Computed values

Formula	Symmetry	Case	Functional	Remark	Average electron effective mass [m₀]
ordered Rb$_2$K$_{0.5}$Na$_{0.5}$AuO	P4/mmm	(1,1) superlattice	DFT-PBEsol	-	0.33
silver tantalate	R$\bar{3}$c	-	LAK	-	0.50
AlGaAs2	P3m1	3 + 3 superlattice	PBE+D3	-	0.10
ordered Hf$_{0.5}$Zr$_{0.5}$Si$_{0.5}$Ge$_{0.5}$O$_4$	P2	(2,2) superlattice	DFT-PBE	doubtful	2.02